With r2SCAN+rVV10, we obtain for the (10-12) surface of Cd(SH)Br (space group P63mc) (remark: perhaps lowered by a distortion) a specific surface energy of 0.31 J m-2.
With r2SCAN+U+rVV10, we obtain for Lu2V2Si3O12 (space group I4_1/acd) (remark: the magnetic order is undecided) a largest atom-resolved magnetic moment of 1.54 Bohr magnetons, a magnetization of 0.00 T and an energy by which FM order is favored over the best competing order of -1 meV per magnetic atom.
With HSE06, we obtain for MgZnO2 (space group Imma) a formation energy per atom of -2.11 eV per atom.
Calculations on MnSnO4 (space group Pbcn) with r2SCAN+rVV10 yield a magnetization M of 0.00 μ_B/atom.
Calculations on LaAlP2 (space group Pnma) with r²SCAN yield a magnetization M of 0.00 μ_B/atom.
Calculations on Sr16PoTe15O64 (space group P2) with HSE06 yield a theoretical band gap of 3.33 eV.
With r²SCAN, we obtain for GaZr4Sn3Te4 (space group P-42m) a V/N of 23.8 Å³ per atom.
Calculations on the (110) full-Heusler ScCo2Si surface with r²SCAN yield a specific surface energy of 1.82 J m-2.
Calculations on Ca2Sc2O5 (space group R-3m) with r2SCAN+rVV10 yield a rigidity modulus of 53 GPa and a Young's modulus of elasticity of 136 GPa.
With r2SCAN+rVV10, we obtain for W2Be17 (space group R-3m) a ρ_calc of 5.39 g/cc, an E_compound − E_competing phases of 27 meV atom⁻¹, a cohesive energy of 4.46 eV per atom and an electronic DOS g(EF) of 0.27 per eV per atom.
Calculations on chlorine incorporated on the selenium sublattice in Y7As3Se6 (space group C2/m) with a hydrogen-like model (on r2SCAN+rVV10's band mass) (remark: a hydrogen-like estimate) yield a Cl donor level below the conduction band minimum of 0.01 eV and an energy separation between the deepest defect level and the nearest band edge of 0.01 eV.
Calculations on Hf5Ti2N8 (space group Immm) with r²SCAN yield a ρ_calc of 10.52 g/cc, an E_compound − E_competing phases of 26 meV atom⁻¹, a cohesive energy of 7.18 eV per atom and an electronic DOS g(EF) of 0.27 per eV per atom.